Q: What does PBEsol give for PbB2Se2S2 in C2?
A: The transverse speed of sound in a polycrystal is 2.202 km/s and the elastic Debye temperature is 268.4 K.

Q: What does PET-OMat-S (machine-learned potential) give for NaGaAs in C2/m ((001) biaxial strain, ε = -3%) (remark: without LO-TO splitting)?
A: The top optical phonon is 255 cm⁻¹.

Q: What does PET-OMat-S (machine-learned potential) give for In2GaAsP2 in Cm (remark: without LO-TO splitting)?
A: The top optical phonon is 329 cm⁻¹.

Task: estimate the PBEsol result for Ag2GaBSe4 in I-4 (remark: doubtful).
Answer: lattice thermal conductivity across the c axis at 300 K 0.984 W/(m K)

Q: What does PBEsol give for CrZrAs2 in P-3m1?
A: The volume is 17.8 Å³ per atom.

Q: What does GAM give for TiPtSn in F-43m (with the lattice vectors of TiPtGe)?
A: The computed smallest direct gap is 1.479 eV.

Q: What does r2SCAN give for Ca2PdNiZn in Imm2 (remark: without LO-TO splitting)?
A: The top optical phonon is 214 cm⁻¹.

Q: What does PET-OMat-S (machine-learned potential) give for BAl3P2As2 in Pmm2?
A: The elastic Debye temperature is 484.0 K.

Q: What does r2SCAN+rVV10 give for Fe3Co4Ge in P4/mmm (at 2 GPa)?
A: The volume is 11.3 Å³ per atom.

Task: estimate the PBEsol result for TiNiSi4 in C2/m.
Answer: density of states within about 0.4 eV of the Fermi level 0.366 states/eV per atom

Q: What does HSE06 give for Rb2NaTcO4 in I-4?
A: The volume is 18.6 Å³ per atom.

Task: estimate the HSE06 result for ordered Sc0.5In0.25Ga0.25N in Cmmm ((100) biaxial strain, ε = +1.2%).
Answer: computed smallest direct gap 1.470 eV